Calculated properties

| Compound | Space group | Case | Functional | DMFT Drude plasma energy [eV] | Screened plasma frequency from DMFT [eV] | Real part of the relative permittivity at 1064 nm from dynamical mean-field theory | Imaginary relative permittivity ε″ at 1064 nm from dynamical mean-field theory |
|---|---|---|---|---|---|---|---|
| cubic strontium molybdate(IV) | Pm3̄m | u: 2.4, j: 0.0, wavelength: 1064 | PBEsol+DMFT | 4.70 | 2.05 | -11.8 | 2 |